First-principles data

- α-cristobalite SiO2(101) with 4.9 Q³ silanols/nm², surface O atom (bonded to H and Si, and to V of the adsorbate; 0.2 Å below the adsorbate-free surface's top heavy atom) beside the adsorbed product of the step O-VOCl2* + H → O-VOCl* + HCl (earlier: VOCl3 binds at O-H and loses Cl as HCl), adsorbed at an areal density of 0.61/nm²: HSE06 ΔSCF on r²SCAN+rVV10 geometries (remark: its lab check passed, but had no case like this; the product may have lower forms) binding energy E_b of the oxygen 1s level with respect to the vacuum level of the surface without adsorbates (calibrated to one measured line) 539.99 eV, O 1s BE shift from the substrate signal 2.04 eV